Simulation summary

* clean monoclinic HfO2(-111), ordered monolayer of the phosphonic acid C6H2F5O3P (R-PO(OH)2 → RPO3H* + H*, R = pentafluorophenyl, H* on a surface anion), Γ = 3.44 molecules nm⁻², 3/cell: BEEF-vdW on rev-vdW-DF2 geometries (remark: not checked against measurements) energy change per molecule on reaction of the gas with the uncoated surface (negative if energy is released) -2.92 eV
* bare Rh(111), ordered monolayer of the phosphonic acid C6H6F9O3P (R-PO(OH)2 → RPO3H* + ½ H2, R = 1H,1H,2H,2H-perfluorohexyl), 3.22 molecules per nm², 2 per cell: rev-vdW-DF2 (remark: not checked against measurements) energy change per molecule on reaction of the gas with the uncoated surface (negative if energy is released) -1.79 eV, areal reaction energy ΔE/A (uncoated surface and gas as reference, ΔE < 0 favorable) -5.7 eV/nm², bare-substrate work function 5.46 eV
* bare (100)-oriented copper surface, ordered monolayer of the carboxylic acid C12H25NO2 (R-COOH → RCOO* + ½ H2, R = 11-aminoundecyl), Γ = 3.94 molecules nm⁻², 1/cell: r²SCAN+rVV10 on rev-vdW-DF2 geometries (remark: not checked against measurements) energy change per molecule on reaction of the gas with the uncoated surface (negative if energy is released) -2.21 eV, bare-substrate work function 4.66 eV
* (0001) face of 4H-SiC fully covered with OH, one on each surface Si atom, ordered monolayer of the silanetriol C6H3F5O3Si (O-H* + R-Si(OH)3 → O-Si(OH)2R* + H2O, R = pentafluorophenyl), Γ = 3.49 molecules nm⁻², 2/cell: BEEF-vdW on rev-vdW-DF2 geometries (remark: not checked against measurements; on the hexagonally stacked one of this polytype's two terraces; the silanes aren't cross-linked) energy change per molecule on reaction of the gas with the uncoated surface (negative if energy is released) 0.26 eV
* bare (0001)-oriented titanium surface, ordered monolayer of the amine C10H6F17N (R-NH2 → RNH2*, R = 1H,1H,2H,2H-perfluorodecyl), Γ = 2.69 molecules nm⁻², 1/cell: rev-vdW-DF2 (remark: not checked against measurements; r2SCAN+rVV10's magnetism here may be an artefact; without spin, though the layer may be magnetic) energy change per molecule on reaction of the gas with the uncoated surface (negative if energy is released) -1.85 eV, areal reaction energy ΔE/A (uncoated surface and gas as reference, ΔE < 0 favorable) -5.0 eV/nm²
* clean ZrN(100) surface, ordered monolayer of the thiol C18H38S (R-SH → RS* + ½ H2, R = octadecyl), Γ = 4.77 molecules nm⁻², 1/cell: rev-vdW-DF2 (remark: not checked against measurements) energy change per molecule on reaction of the gas with the uncoated surface (negative if energy is released) -3.28 eV, areal reaction energy ΔE/A (uncoated surface and gas as reference, ΔE < 0 favorable) -15.6 eV/nm², bare-substrate work function 2.73 eV
* bare MgO(100), ordered monolayer of the alcohol C8H18O (R-OH → RO* + H*, R = octyl, H* on a surface anion), 3.79 molecules per nm², 1 per cell: rev-vdW-DF2 (remark: not checked against measurements; protons moved, so the layer isn't quite the equation's product) energy change per molecule on reaction of the gas with the uncoated surface (negative if energy is released) -1.26 eV, areal reaction energy ΔE/A (uncoated surface and gas as reference, ΔE < 0 favorable) -4.8 eV/nm²
* bare β-Ga2O3(010), ordered monolayer of the carboxylic acid C13H26O2 (R-COOH → RCOO* + H*, R = dodecyl, H* on a surface anion), Γ = 4.37 molecules nm⁻², 3/cell: r²SCAN+rVV10 on rev-vdW-DF2 geometries (remark: not checked against measurements; the uncoated surface has a lower, rebuilt form) energy change per molecule on reaction of the gas with the uncoated surface (negative if energy is released) -3.59 eV
* bare rutile TiO2(110), ordered monolayer of the sulfonic acid C6H6O3S (R-SO3H → RSO3* + H*, R = phenyl, H* on a surface anion), 5.23 molecules per nm², 2 per cell: BEEF-vdW on rev-vdW-DF2 geometries (remark: not checked against measurements; sensitive to the slab's thickness; not every molecule is bonded to the surface; protons moved, so the layer isn't quite the equation's product) energy change per molecule on reaction of the gas with the uncoated surface (negative if energy is released) -1.34 eV
* clean RuAl(110) surface, ordered monolayer of the phosphonic acid C12H24F3O3P (R-PO(OH)2 → RPO3H* + ½ H2, R = 12,12,12-trifluorododecyl), Γ = 3.19 molecules nm⁻², 2/cell: rev-vdW-DF2 (remark: not checked against measurements; r2SCAN+rVV10's magnetism here may be an artefact) energy change per molecule on reaction of the gas with the uncoated surface (negative if energy is released) -2.94 eV, areal reaction energy ΔE/A (uncoated surface and gas as reference, ΔE < 0 favorable) -9.4 eV/nm², bare-substrate work function 4.97 eV
* bare AlN(10-10), ordered monolayer of the thiol C11H22S (R-SH → RS* + H*, R = undec-10-enyl, H* on a surface anion), 3.24 molecules per nm², 1 per cell: r²SCAN+rVV10 on rev-vdW-DF2 geometries (remark: not checked against measurements) energy change per molecule on reaction of the gas with the uncoated surface (negative if energy is released) -3.99 eV
* Al2O3(1-102) (α phase, clean surface), ordered monolayer of the carboxylic acid C11H5F17O2 (R-COOH → RCOO* + H*, R = 1H,1H,2H,2H-perfluorodecyl, H* on a surface anion), Γ = 2.05 molecules nm⁻², 1/cell: rev-vdW-DF2 (remark: not checked against measurements) energy change per molecule on reaction of the gas with the uncoated surface (negative if energy is released) -3.67 eV, areal reaction energy ΔE/A (uncoated surface and gas as reference, ΔE < 0 favorable) -7.5 eV/nm²
* bare tetragonal SrTiO3(001), TiO2-ended, ordered monolayer of the phosphonic acid C10H6F17O3P (R-PO(OH)2 → RPO3H* + H*, R = 1H,1H,2H,2H-perfluorodecyl, H* on a surface anion), Γ = 1.65 molecules nm⁻², 1/cell: BEEF-vdW on rev-vdW-DF2 geometries (remark: not checked against measurements) energy change per molecule on reaction of the gas with the uncoated surface (negative if energy is released) -3.42 eV
* bare (111)-oriented platinum surface, ordered monolayer of the carboxylic acid C12H22O2 (R-COOH → RCOO* + ½ H2, R = undec-10-enyl), Γ = 3.75 molecules nm⁻², 1/cell: optB88-vdW on rev-vdW-DF2 geometries (remark: not checked against measurements) energy change per molecule on reaction of the gas with the uncoated surface (negative if energy is released) -1.44 eV
* bare (0001)-oriented ruthenium surface, ordered monolayer of C6H6O (R-OH → RO* + ½ H2, R = phenyl), Γ = 4.54 molecules nm⁻², 2/cell: r²SCAN+rVV10 on rev-vdW-DF2 geometries (remark: not checked against measurements) energy change per molecule on reaction of the gas with the uncoated surface (negative if energy is released) -1.19 eV, bare-substrate work function 5.16 eV
* clean monoclinic WO3(001), ordered monolayer of the carboxylic acid C7HF5O2 (R-COOH → RCOO* + H*, R = pentafluorophenyl, H* on a surface anion), Γ = 3.69 molecules nm⁻², 2/cell: BEEF-vdW on rev-vdW-DF2 geometries (remark: not checked against measurements; protons moved, so the layer isn't quite the equation's product) energy change per molecule on reaction of the gas with the uncoated surface (negative if energy is released) -1.07 eV
* bare Mo(110), ordered monolayer of the carboxylic acid C8H8O2 (R-COOH → RCOO* + ½ H2, R = benzyl), 4.09 molecules per nm², 2 per cell: rev-vdW-DF2 (remark: not checked against measurements; a carboxylate has bent over, and binds through its carbon too) energy change per molecule on reaction of the gas with the uncoated surface (negative if energy is released) -2.70 eV, areal reaction energy ΔE/A (uncoated surface and gas as reference, ΔE < 0 favorable) -11.0 eV/nm²
* bare rutile SnO2(110), ordered monolayer of the phosphonic acid C12H27O3P (R-PO(OH)2 → RPO3H* + H*, R = dodecyl, H* on a surface anion), 2.33 molecules per nm², 1 per cell: BEEF-vdW on rev-vdW-DF2 geometries (remark: not checked against measurements; sensitive to the slab's thickness; protons moved, so the layer isn't quite the equation's product) energy change per molecule on reaction of the gas with the uncoated surface (negative if energy is released) -3.84 eV
* bare Ni(111), ordered monolayer of the thiol C12H10S (R-SH → RS* + ½ H2, R = biphenyl-4-yl), 4.81 molecules per nm², 2 per cell: optB88-vdW on rev-vdW-DF2 geometries (remark: not checked against measurements) energy change per molecule on reaction of the gas with the uncoated surface (negative if energy is released) -2.45 eV
* bare (111)-oriented palladium surface, ordered monolayer of the carboxylic acid C9H18O2 (R-COOH → RCOO* + ½ H2, R = octyl), Γ = 5.09 molecules nm⁻², 1/cell: optB88-vdW on rev-vdW-DF2 geometries (remark: not checked against measurements; r2SCAN+rVV10's magnetism here may be an artefact) energy change per molecule on reaction of the gas with the uncoated surface (negative if energy is released) -1.21 eV
* bare θ-TaN(0001), ending in Ta, ordered monolayer of the phosphonic acid C10H6F17O3P (R-PO(OH)2 → RPO3H* + ½ H2, R = 1H,1H,2H,2H-perfluorodecyl), 2.69 molecules per nm², 1 per cell: r²SCAN+rVV10 on rev-vdW-DF2 geometries (remark: not checked against measurements; the uncoated surface has a lower, rebuilt form; a packing that reacted further is lower, so the layer may not last) energy change per molecule on reaction of the gas with the uncoated surface (negative if energy is released) -3.92 eV
* bare (0001)-oriented cobalt surface, ordered monolayer of the thiol C18H38S (R-SH → RS* + ½ H2, R = octadecyl), Γ = 3.81 molecules nm⁻², 1/cell: rev-vdW-DF2 (remark: not checked against measurements) energy change per molecule on reaction of the gas with the uncoated surface (negative if energy is released) -3.17 eV, areal reaction energy ΔE/A (uncoated surface and gas as reference, ΔE < 0 favorable) -12.1 eV/nm², bare-substrate work function 5.22 eV
* bare Al(111), ordered monolayer of the phosphonic acid C12H24F3O3P (R-PO(OH)2 → RPO3H* + ½ H2, R = 12,12,12-trifluorododecyl), 4.84 molecules per nm², 1 per cell: rev-vdW-DF2 (remark: not checked against measurements; a thicker slab binds a little more weakly) energy change per molecule on reaction of the gas with the uncoated surface (negative if energy is released) -3.37 eV, areal reaction energy ΔE/A (uncoated surface and gas as reference, ΔE < 0 favorable) -16.3 eV/nm²
* bare (111)-oriented iridium surface, ordered monolayer of the thiol C10H5F17S (R-SH → RS* + ½ H2, R = 1H,1H,2H,2H-perfluorodecyl), Γ = 3.14 molecules nm⁻², 2/cell: BEEF-vdW on rev-vdW-DF2 geometries (remark: not checked against measurements; a thicker slab probably binds a little more strongly) energy change per molecule on reaction of the gas with the uncoated surface (negative if energy is released) -2.18 eV